Relaxed structures from a DFT study of Zn at the coincidence interface of Rh(111) with N-terminated WC-type TaN(0001)

They can include metastable forms and reference structures, such as a clean host or a free molecule. Learned potentials proposed many of the starting structures, and made any amorphous part.

A periodic cell (N52Rh95Ta39Zn), relaxed in r2SCAN with the first 42 atoms held:
187
Lattice="10.7495 0 0 -5.3747 9.3093 0 -5.3747 3.1031 22.7178" pbc="T T T"
Ta 5.364 3.093 19.242
Ta -2.479 3.802 19.221
Ta 3.282 5.258 19.212
Ta -4.564 5.951 19.209
Ta -1.654 6.655 19.212
Ta 1.223 7.398 19.221
Ta -6.622 8.13 19.209
Ta -3.706 8.823 19.209
Ta -0.821 9.541 19.242
Ta -8.687 10.27 19.242
Ta -5.771 10.991 19.212
Ta -2.888 11.704 19.221
Ta 0.41 4.532 19.253
N -2.947 5.473 20.343
N 2.905 6.968 20.343
N -4.964 7.635 20.312
N -4.101 10.463 20.343
N -0.821 3.292 20.441
N 2.099 4.085 20.441
N -5.826 4.811 20.35
N -0.047 6.218 20.441
N -2.087 8.3 20.35
N 0.832 9.041 20.45
N -6.979 9.793 20.35
N -1.27 11.221 20.45
N -9.081 11.952 20.45
Rh 0.444 7.637 22.11
Rh -7.671 12.317 22.11
Rh -2.291 12.259 22.11
Rh 1.814 5.198 22.228
Rh -6.22 5.251 22.236
Rh -3.533 5.37 22.234
Rh -0.868 5.414 22.228
Rh -7.641 7.527 22.234
Rh -2.272 7.739 22.236
Rh -9.038 9.901 22.182
Rh -6.401 9.914 22.236
Rh -3.719 10.006 22.234
Rh -0.965 10.03 22.182
Rh -10.265 12.283 22.182
Rh -5.089 12.293 22.228
Rh -4.964 7.635 22.28
Rh 0.44 1.442 1.69
Rh 5.781 1.443 1.692
Rh 8.488 1.43 1.685
Rh 3.114 1.459 1.675
Rh 7.126 3.746 1.674
Rh -0.926 3.758 1.704
Rh 1.756 3.788 1.703
Rh 4.439 3.795 1.683
Rh -2.302 6.072 1.692
Rh 0.387 6.093 1.702
Rh 3.076 6.127 1.689
Rh 5.766 6.09 1.658
Rh -3.61 8.421 1.663
Rh -0.962 8.416 1.684
Rh 1.726 8.435 1.673
Rh 4.435 8.445 1.656
Rh -0.948 0.674 3.864
Rh 1.747 0.679 3.876
Rh 4.436 0.686 3.866
Rh 7.116 0.678 3.866
Rh -2.293 3.002 3.877
Rh 0.402 3.002 3.881
Rh 3.099 3.006 3.873
Rh 5.781 3.004 3.868
Rh -3.635 5.333 3.873
Rh -0.949 5.333 3.88
Rh 1.751 5.338 3.887
Rh 4.441 5.331 3.862
Rh -4.974 7.66 3.863
Rh -2.285 7.668 3.869
Rh 0.403 7.67 3.871
Rh 3.093 7.666 3.865
Rh -0.951 6.897 6.047
Rh 4.431 6.905 6.04
Rh -0.945 2.244 6.064
Rh 1.752 2.235 6.056
Rh 4.429 2.24 6.092
Rh 7.112 2.243 6.091
Rh -2.294 4.561 6.074
Rh 0.4 4.567 6.066
Rh 3.081 4.568 6.068
Rh 5.763 4.563 6.075
Rh -3.636 6.892 6.054
Rh 1.737 6.902 6.066
Rh -4.969 9.23 6.054
Rh -2.279 9.22 6.07
Rh 0.401 9.227 6.087
Rh 3.083 9.232 6.071
Rh 0.359 1.48 8.243
Rh 3.115 6.106 8.232
Rh 5.778 6.128 8.239
Rh -2.276 6.171 8.243
Rh 0.406 6.154 8.226
Rh 4.425 8.448 8.237
Rh -3.637 8.469 8.237
Rh 3.065 1.48 8.288
Rh 5.767 1.475 8.268
Rh 8.436 1.49 8.275
Rh -0.98 3.836 8.263
Rh 1.723 3.773 8.264
Rh 4.415 3.776 8.287
Rh 7.104 3.819 8.282
Rh -0.924 8.483 8.275
Rh 1.764 8.452 8.272
Zn 1.763 5.338 10.333
Rh 0.254 3.049 10.426
Rh 4.506 5.3 10.429
Rh -3.577 5.437 10.438
Rh -0.883 5.481 10.421
Rh 3.122 7.606 10.427
Rh -4.977 7.682 10.383
Rh -2.276 7.774 10.409
Rh -6.383 9.988 10.425
Rh -3.729 10.038 10.416
Rh 5.802 3.027 10.485
Rh -2.321 3.113 10.548
Rh 0.488 7.692 10.521
Rh 1.727 9.983 10.479
Rh -0.989 10.078 10.503
Rh 2.938 3.041 10.586
N 4.14 1.889 12.214
N 7.046 2.613 12.19
N -0.817 3.261 12.223
N 2.117 4.031 12.237
N -0.032 6.174 12.216
N 0.829 9.034 12.193
N 4.947 4.802 12.299
N -2.94 5.466 12.313
N 2.91 6.918 12.292
N -4.958 7.625 12.346
N -2.097 8.29 12.307
N -6.976 9.766 12.3
N -4.096 10.437 12.322
Ta 2.498 2.378 13.435
Ta 5.38 3.081 13.42
Ta -2.472 3.783 13.431
Ta 0.417 4.505 13.402
Ta 3.296 5.229 13.445
Ta -1.639 6.634 13.435
Ta 1.228 7.379 13.42
Ta -6.631 8.104 13.44
Ta -0.814 9.521 13.413
Ta 2.069 10.249 13.412
Ta -5.767 10.97 13.447
Ta -4.556 5.933 13.453
Ta -3.702 8.804 13.457
N -3.719 2.602 14.903
N -0.819 3.323 14.914
N 2.067 4.045 14.921
N 4.962 4.748 14.929
N -2.891 5.453 14.932
N -0.002 6.18 14.911
N 2.878 6.914 14.927
N -4.963 7.622 14.94
N -2.055 8.335 14.928
N 0.822 9.057 14.902
N -7.036 9.778 14.926
N -4.117 10.494 14.936
N -1.228 11.206 14.909
Ta 2.487 2.377 16.331
Ta 5.377 3.087 16.33
Ta -2.479 3.799 16.328
Ta 0.414 4.52 16.328
Ta 3.302 5.24 16.327
Ta -4.549 5.948 16.329
Ta -1.652 6.662 16.326
Ta 1.234 7.388 16.323
Ta -6.621 8.107 16.326
Ta -3.714 8.819 16.33
Ta -0.824 9.536 16.328
Ta 2.065 10.251 16.327
Ta -5.783 10.97 16.329
N -0.818 3.332 17.741
N 2.062 4.058 17.741
N 4.953 4.757 17.73
N -2.897 5.46 17.722
N -0.006 6.188 17.74
N 2.876 6.925 17.721
N -4.963 7.629 17.715
N -2.057 8.341 17.729
N -7.033 9.786 17.728
N -4.116 10.5 17.724
N -3.721 2.608 17.752
N 0.819 9.063 17.75
N -1.234 11.213 17.752

A periodic cell (N52Rh95Ta39Zn), relaxed in r2SCAN with the first 42 atoms held:
187
Lattice="10.7495 0 0 -5.3747 9.3093 0 -5.3747 3.1031 22.7178" pbc="T T T"
Ta 5.364 3.093 19.242
Ta -2.479 3.802 19.221
Ta 3.282 5.258 19.212
Ta -4.564 5.951 19.209
Ta -1.654 6.655 19.212
Ta 1.223 7.398 19.221
Ta -6.622 8.13 19.209
Ta -3.706 8.823 19.209
Ta -0.821 9.541 19.242
Ta -8.687 10.27 19.242
Ta -5.771 10.991 19.212
Ta -2.888 11.704 19.221
Ta 0.41 4.532 19.253
N -2.947 5.473 20.343
N 2.905 6.968 20.343
N -4.964 7.635 20.312
N -4.101 10.463 20.343
N -0.821 3.292 20.441
N 2.099 4.085 20.441
N -5.826 4.811 20.35
N -0.047 6.218 20.441
N -2.087 8.3 20.35
N 0.832 9.041 20.45
N -6.979 9.793 20.35
N -1.27 11.221 20.45
N -9.081 11.952 20.45
Rh 0.444 7.637 22.11
Rh -7.671 12.317 22.11
Rh -2.291 12.259 22.11
Rh 1.814 5.198 22.228
Rh -6.22 5.251 22.236
Rh -3.533 5.37 22.234
Rh -0.868 5.414 22.228
Rh -7.641 7.527 22.234
Rh -2.272 7.739 22.236
Rh -9.038 9.901 22.182
Rh -6.401 9.914 22.236
Rh -3.719 10.006 22.234
Rh -0.965 10.03 22.182
Rh -10.265 12.283 22.182
Rh -5.089 12.293 22.228
Rh -4.964 7.635 22.28
Rh 0.445 1.414 1.689
Rh 3.119 1.432 1.671
Rh 5.785 1.418 1.691
Rh 8.493 1.404 1.684
Rh -0.92 3.728 1.707
Rh 7.134 3.719 1.675
Rh 1.758 3.761 1.704
Rh 4.443 3.769 1.684
Rh -2.292 6.04 1.691
Rh 0.393 6.067 1.705
Rh 3.081 6.102 1.69
Rh 5.771 6.059 1.655
Rh -3.602 8.389 1.656
Rh -0.954 8.389 1.684
Rh 1.73 8.41 1.675
Rh 4.44 8.417 1.656
Rh -0.936 0.625 3.861
Rh 1.758 0.625 3.866
Rh 4.443 0.639 3.866
Rh 7.127 0.63 3.862
Rh -2.282 2.956 3.879
Rh 0.417 2.952 3.889
Rh 3.107 2.959 3.87
Rh 5.787 2.959 3.863
Rh -3.627 5.29 3.872
Rh -0.938 5.292 3.891
Rh 1.762 5.294 3.885
Rh 4.45 5.287 3.865
Rh -4.963 7.614 3.856
Rh -2.28 7.622 3.859
Rh 0.414 7.624 3.873
Rh 3.105 7.618 3.87
Rh -0.931 2.181 6.062
Rh 1.757 2.178 6.059
Rh 4.441 2.171 6.085
Rh 7.131 2.181 6.072
Rh -2.281 4.494 6.071
Rh 0.41 4.503 6.065
Rh 3.094 4.499 6.067
Rh 5.776 4.495 6.072
Rh -3.62 6.821 6.054
Rh -0.931 6.827 6.055
Rh 1.751 6.84 6.07
Rh 4.437 6.837 6.052
Rh -4.955 9.162 6.052
Rh -2.266 9.156 6.065
Rh 0.416 9.165 6.08
Rh 3.098 9.174 6.067
Rh 0.373 1.382 8.242
Rh 3.118 6.015 8.245
Rh 5.788 6.048 8.237
Rh -2.258 6.084 8.247
Rh -3.613 8.378 8.238
Rh -0.904 8.369 8.238
Rh 4.436 8.372 8.232
Rh 3.083 1.374 8.266
Rh 5.787 1.391 8.256
Rh 8.432 1.409 8.276
Rh -0.957 3.742 8.259
Rh 1.756 3.664 8.269
Rh 4.442 3.68 8.278
Rh 7.119 3.74 8.275
Rh 0.461 6.047 8.255
Rh 1.766 8.373 8.277
Rh 0.287 2.919 10.417
Rh 1.837 5.119 10.428
Rh 4.5 5.223 10.423
Rh -3.566 5.349 10.425
Rh -0.86 5.359 10.397
Rh 3.133 7.515 10.421
Rh -4.964 7.598 10.38
Rh -2.239 7.699 10.429
Rh -6.392 9.901 10.41
Rh -3.743 9.919 10.442
Zn -0.917 9.912 10.397
Rh -2.301 3.047 10.535
Rh 5.829 2.95 10.495
Rh 0.516 7.521 10.546
Rh 1.718 9.881 10.491
Rh 3.101 2.804 10.565
N 4.107 1.925 12.22
N 7.027 2.642 12.199
N -0.83 3.298 12.22
N 2.096 4.127 12.237
N -0.053 6.259 12.211
N 0.788 9.083 12.201
N 4.935 4.836 12.308
N -2.955 5.487 12.309
N 2.905 6.98 12.316
N -4.975 7.651 12.344
N -2.054 8.371 12.291
N -6.977 9.788 12.3
N -4.11 10.488 12.306
Ta 2.485 2.421 13.436
Ta 5.358 3.111 13.416
Ta -2.482 3.811 13.426
Ta 0.398 4.553 13.395
Ta 3.279 5.274 13.446
Ta -1.666 6.678 13.431
Ta 1.215 7.428 13.427
Ta -3.698 8.836 13.434
Ta -0.826 9.572 13.446
Ta 2.058 10.277 13.414
Ta -5.774 11.007 13.441
Ta -4.561 5.971 13.455
Ta -6.632 8.146 13.455
N -3.726 2.626 14.903
N -0.824 3.351 14.912
N 2.055 4.079 14.918
N 4.951 4.773 14.931
N -2.901 5.479 14.931
N -0.015 6.21 14.907
N 2.869 6.943 14.935
N -4.963 7.647 14.94
N -2.068 8.362 14.928
N 0.821 9.085 14.913
N -7.038 9.803 14.928
N -4.122 10.523 14.928
N -1.243 11.24 14.915
Ta 2.48 2.399 16.33
Ta 5.37 3.107 16.331
Ta -2.484 3.818 16.326
Ta 0.407 4.542 16.326
Ta 3.295 5.261 16.33
Ta -4.555 5.966 16.329
Ta -1.659 6.682 16.325
Ta 1.228 7.408 16.328
Ta -6.624 8.127 16.329
Ta -3.719 8.839 16.326
Ta -0.83 9.556 16.333
Ta 2.061 10.271 16.329
Ta -5.787 10.99 16.327
N -0.821 3.344 17.74
N 2.057 4.07 17.741
N 4.95 4.769 17.73
N -2.9 5.472 17.721
N -0.01 6.2 17.74
N 2.873 6.938 17.723
N -4.965 7.641 17.715
N -2.062 8.354 17.729
N -7.035 9.799 17.729
N -4.12 10.513 17.722
N -3.724 2.621 17.752
N 0.817 9.076 17.753
N -1.239 11.226 17.753

A periodic cell (N52Rh95Ta39Zn), relaxed in r2SCAN with the first 42 atoms held:
187
Lattice="10.7495 0 0 -5.3747 9.3093 0 -5.3747 3.1031 22.7178" pbc="T T T"
Ta 5.364 3.093 19.242
Ta -2.479 3.802 19.221
Ta 3.282 5.258 19.212
Ta -4.564 5.951 19.209
Ta -1.654 6.655 19.212
Ta 1.223 7.398 19.221
Ta -6.622 8.13 19.209
Ta -3.706 8.823 19.209
Ta -0.821 9.541 19.242
Ta -8.687 10.27 19.242
Ta -5.771 10.991 19.212
Ta -2.888 11.704 19.221
Ta 0.41 4.532 19.253
N -2.947 5.473 20.343
N 2.905 6.968 20.343
N -4.964 7.635 20.312
N -4.101 10.463 20.343
N -0.821 3.292 20.441
N 2.099 4.085 20.441
N -5.826 4.811 20.35
N -0.047 6.218 20.441
N -2.087 8.3 20.35
N 0.832 9.041 20.45
N -6.979 9.793 20.35
N -1.27 11.221 20.45
N -9.081 11.952 20.45
Rh 0.444 7.637 22.11
Rh -7.671 12.317 22.11
Rh -2.291 12.259 22.11
Rh 1.814 5.198 22.228
Rh -6.22 5.251 22.236
Rh -3.533 5.37 22.234
Rh -0.868 5.414 22.228
Rh -7.641 7.527 22.234
Rh -2.272 7.739 22.236
Rh -9.038 9.901 22.182
Rh -6.401 9.914 22.236
Rh -3.719 10.006 22.234
Rh -0.965 10.03 22.182
Rh -10.265 12.283 22.182
Rh -5.089 12.293 22.228
Rh -4.964 7.635 22.28
Rh 0.438 1.434 1.693
Rh 5.78 1.435 1.691
Rh 8.488 1.422 1.685
Rh 3.111 1.451 1.673
Rh -0.927 3.748 1.704
Rh 7.124 3.737 1.673
Rh 1.752 3.779 1.705
Rh 4.436 3.786 1.685
Rh -2.303 6.06 1.688
Rh 0.386 6.085 1.702
Rh 3.075 6.119 1.689
Rh 5.763 6.08 1.656
Rh -3.611 8.411 1.654
Rh -0.961 8.406 1.681
Rh 1.725 8.427 1.673
Rh 4.433 8.437 1.657
Rh -0.951 0.661 3.868
Rh 1.745 0.661 3.869
Rh 4.433 0.671 3.86
Rh 7.113 0.665 3.861
Rh -2.297 2.99 3.877
Rh 0.4 2.99 3.891
Rh 3.097 2.989 3.875
Rh 5.779 2.99 3.867
Rh -3.637 5.32 3.871
Rh -0.953 5.322 3.881
Rh 1.75 5.324 3.879
Rh 4.442 5.318 3.864
Rh -4.973 7.647 3.855
Rh 3.094 7.65 3.865
Rh -2.291 7.652 3.855
Rh 0.399 7.655 3.873
Rh 4.422 6.885 6.05
Rh -4.973 9.212 6.049
Rh -2.291 9.205 6.047
Rh -0.949 2.228 6.065
Rh 1.748 2.222 6.069
Rh 4.429 2.213 6.09
Rh 7.11 2.221 6.093
Rh -2.298 4.542 6.077
Rh 0.396 4.545 6.058
Rh 3.084 4.547 6.059
Rh 5.763 4.541 6.074
Rh -3.637 6.87 6.05
Rh -0.945 6.874 6.057
Rh 1.737 6.883 6.056
Rh 0.399 9.205 6.079
Rh 3.088 9.219 6.056
Rh 0.346 1.453 8.249
Rh 1.722 3.739 8.248
Rh -2.271 6.144 8.249
Rh 0.434 6.103 8.235
Rh 3.108 6.078 8.233
Rh 5.776 6.103 8.238
Rh -3.642 8.442 8.226
Rh 4.421 8.433 8.234
Rh -0.938 8.456 8.242
Rh 3.064 1.437 8.277
Rh 5.77 1.437 8.272
Rh 8.422 1.461 8.286
Rh 4.426 3.738 8.276
Rh -0.984 3.817 8.272
Rh 7.106 3.793 8.284
Rh 1.765 8.433 8.252
Rh 0.259 3.045 10.426
Rh 1.816 5.23 10.383
Rh 4.475 5.268 10.426
Rh -3.579 5.405 10.429
Rh 3.117 7.555 10.416
Rh -4.982 7.664 10.382
Zn 0.43 7.695 10.38
Rh -2.303 7.757 10.397
Rh -6.409 9.961 10.423
Rh -3.737 10.002 10.42
Rh 2.984 2.952 10.538
Rh 5.804 2.991 10.489
Rh -2.319 3.092 10.536
Rh -0.853 5.538 10.481
Rh 1.692 9.899 10.536
Rh -0.996 10.037 10.496
N 4.134 1.899 12.208
N 7.037 2.619 12.195
N -0.82 3.271 12.222
N 2.114 4.071 12.222
N 0.856 9.049 12.232
N 4.943 4.809 12.294
N -2.931 5.465 12.302
N -0.011 6.197 12.255
N 2.876 6.96 12.303
N -4.958 7.631 12.345
N -2.089 8.291 12.301
N -6.986 9.774 12.304
N -4.097 10.45 12.315
Ta 2.5 2.386 13.432
Ta 5.376 3.089 13.416
Ta -2.476 3.787 13.43
Ta 0.417 4.512 13.41
Ta 3.288 5.253 13.436
Ta -4.555 5.938 13.446
Ta -1.641 6.638 13.432
Ta -6.625 8.113 13.444
Ta -0.817 9.534 13.414
Ta 2.063 10.255 13.424
Ta -5.764 10.977 13.438
Ta 1.222 7.39 13.455
Ta -3.696 8.815 13.451
N -3.722 2.609 14.907
N -0.818 3.325 14.916
N 2.065 4.053 14.914
N 4.959 4.756 14.925
N -2.892 5.457 14.93
N -0.008 6.181 14.925
N 2.882 6.919 14.933
N -4.96 7.626 14.938
N -2.057 8.343 14.928
N 0.817 9.068 14.917
N -7.033 9.781 14.928
N -4.114 10.5 14.932
N -1.232 11.212 14.906
Ta 2.486 2.382 16.328
Ta 5.375 3.092 16.329
Ta -2.48 3.803 16.327
Ta 0.413 4.524 16.331
Ta 3.302 5.245 16.327
Ta -4.55 5.951 16.327
Ta -1.654 6.666 16.327
Ta 1.233 7.391 16.331
Ta -6.619 8.111 16.327
Ta -3.714 8.823 16.328
Ta -0.826 9.541 16.33
Ta 2.064 10.256 16.332
Ta -5.782 10.973 16.327
N -0.818 3.333 17.741
N 2.062 4.06 17.742
N 4.953 4.76 17.729
N -2.898 5.462 17.722
N -0.007 6.19 17.743
N 2.877 6.927 17.723
N -4.962 7.631 17.715
N -2.059 8.344 17.729
N -7.032 9.789 17.729
N -4.116 10.503 17.722
N -3.722 2.612 17.752
N 0.818 9.067 17.753
N -1.235 11.216 17.752

A periodic cell (N52Rh95Ta39Zn), relaxed in r2SCAN with the first 42 atoms held:
187
Lattice="10.7495 0 0 -5.3747 9.3093 0 -5.3747 3.1031 22.7178" pbc="T T T"
Ta 5.364 3.093 19.242
Ta -2.479 3.802 19.221
Ta 3.282 5.258 19.212
Ta -4.564 5.951 19.209
Ta -1.654 6.655 19.212
Ta 1.223 7.398 19.221
Ta -6.622 8.13 19.209
Ta -3.706 8.823 19.209
Ta -0.821 9.541 19.242
Ta -8.687 10.27 19.242
Ta -5.771 10.991 19.212
Ta -2.888 11.704 19.221
Ta 0.41 4.532 19.253
N -2.947 5.473 20.343
N 2.905 6.968 20.343
N -4.964 7.635 20.312
N -4.101 10.463 20.343
N -0.821 3.292 20.441
N 2.099 4.085 20.441
N -5.826 4.811 20.35
N -0.047 6.218 20.441
N -2.087 8.3 20.35
N 0.832 9.041 20.45
N -6.979 9.793 20.35
N -1.27 11.221 20.45
N -9.081 11.952 20.45
Rh 0.444 7.637 22.11
Rh -7.671 12.317 22.11
Rh -2.291 12.259 22.11
Rh 1.814 5.198 22.228
Rh -6.22 5.251 22.236
Rh -3.533 5.37 22.234
Rh -0.868 5.414 22.228
Rh -7.641 7.527 22.234
Rh -2.272 7.739 22.236
Rh -9.038 9.901 22.182
Rh -6.401 9.914 22.236
Rh -3.719 10.006 22.234
Rh -0.965 10.03 22.182
Rh -10.265 12.283 22.182
Rh -5.089 12.293 22.228
Rh -4.964 7.635 22.28
Rh 0.444 1.425 1.69
Rh 3.118 1.441 1.672
Rh 5.785 1.428 1.696
Rh 8.492 1.413 1.683
Rh -0.927 3.739 1.71
Rh 7.129 3.731 1.673
Rh 1.764 3.77 1.709
Rh 4.443 3.78 1.683
Rh -2.297 6.054 1.69
Rh 0.392 6.084 1.709
Rh 3.082 6.114 1.69
Rh 5.769 6.072 1.657
Rh -3.604 8.402 1.657
Rh -0.956 8.399 1.683
Rh 1.732 8.421 1.673
Rh 4.439 8.429 1.657
Rh -0.94 0.646 3.866
Rh 1.757 0.647 3.873
Rh 4.444 0.658 3.867
Rh 7.122 0.652 3.868
Rh -2.283 2.975 3.871
Rh 0.413 2.972 3.883
Rh 3.103 2.977 3.871
Rh 5.788 2.975 3.868
Rh -3.627 5.307 3.874
Rh -0.942 5.308 3.883
Rh 1.759 5.313 3.883
Rh 4.449 5.304 3.866
Rh -4.964 7.634 3.858
Rh -2.279 7.642 3.867
Rh 0.409 7.641 3.871
Rh 3.101 7.639 3.873
Rh -0.934 2.21 6.062
Rh 1.767 2.207 6.068
Rh 4.443 2.199 6.09
Rh 7.121 2.204 6.09
Rh -2.284 4.517 6.069
Rh 0.409 4.531 6.067
Rh 3.09 4.529 6.061
Rh 5.771 4.513 6.077
Rh -3.624 6.848 6.054
Rh -0.93 6.854 6.061
Rh 1.743 6.869 6.068
Rh 4.431 6.866 6.054
Rh -4.955 9.19 6.053
Rh -2.257 9.184 6.077
Rh 0.411 9.191 6.09
Rh 3.087 9.205 6.076
Rh 0.376 1.42 8.245
Rh -2.268 6.116 8.245
Rh 3.12 6.059 8.245
Rh 5.787 6.081 8.238
Rh -3.62 8.413 8.238
Rh 4.436 8.41 8.238
Rh 3.084 1.412 8.28
Zn 5.784 1.428 8.323
Rh 8.451 1.443 8.276
Rh 1.746 3.711 8.256
Rh 4.436 3.731 8.276
Rh -0.97 3.783 8.256
Rh 7.117 3.777 8.28
Rh 0.45 6.1 8.256
Rh -0.911 8.42 8.276
Rh 1.775 8.408 8.279
Rh 0.277 2.979 10.41
Rh 1.819 5.193 10.408
Rh 4.498 5.258 10.424
Rh -3.576 5.386 10.437
Rh -0.87 5.421 10.411
Rh -4.966 7.635 10.379
Rh 3.142 7.555 10.438
Rh -2.266 7.71 10.424
Rh -6.381 9.935 10.425
Rh -3.714 9.961 10.437
Rh 3.031 2.906 10.537
Rh 5.819 2.99 10.491
Rh -2.31 3.072 10.538
Rh 0.506 7.613 10.536
Rh 1.745 9.923 10.492
Rh -0.963 9.987 10.492
N 4.128 1.923 12.191
N 7.041 2.616 12.191
N -0.823 3.279 12.219
N 2.112 4.09 12.219
N -0.058 6.224 12.219
N 0.81 9.056 12.191
N 4.929 4.825 12.305
N -2.947 5.474 12.314
N 2.905 6.967 12.314
N -4.965 7.634 12.348
N -2.103 8.298 12.305
N -6.97 9.781 12.305
N -4.101 10.462 12.314
Ta 2.494 2.399 13.429
Ta 5.371 3.097 13.411
Ta -2.479 3.794 13.429
Ta 0.411 4.532 13.393
Ta 3.278 5.259 13.443
Ta -1.653 6.652 13.443
Ta 1.216 7.402 13.429
Ta -0.827 9.545 13.411
Ta 2.062 10.263 13.411
Ta -5.768 10.994 13.443
Ta -4.562 5.947 13.451
Ta -6.627 8.13 13.451
Ta -3.704 8.827 13.45
N -3.724 2.612 14.901
N -0.82 3.338 14.913
N 2.059 4.063 14.913
N 4.954 4.761 14.928
N -2.898 5.464 14.933
N -0.009 6.195 14.913
N 2.871 6.931 14.933
N -4.965 7.635 14.941
N -2.06 8.352 14.928
N 0.814 9.072 14.901
N -7.038 9.792 14.928
N -4.118 10.511 14.933
N -1.235 11.221 14.901
Ta 2.483 2.389 16.326
Ta 5.372 3.097 16.327
Ta -2.483 3.808 16.326
Ta 0.41 4.532 16.326
Ta 3.298 5.252 16.328
Ta -4.553 5.956 16.329
Ta -1.657 6.672 16.327
Ta 1.23 7.399 16.326
Ta -6.623 8.118 16.329
Ta -3.716 8.83 16.329
Ta -0.828 9.547 16.327
Ta 2.061 10.261 16.327
Ta -5.785 10.981 16.328
N -0.82 3.338 17.741
N 2.059 4.064 17.74
N 4.951 4.763 17.729
N -2.9 5.465 17.722
N -0.008 6.194 17.741
N 2.874 6.931 17.722
N -4.964 7.635 17.716
N -2.059 8.348 17.729
N -7.035 9.793 17.729
N -4.118 10.508 17.722
N -3.724 2.614 17.751
N 0.817 9.071 17.751
N -1.237 11.22 17.751
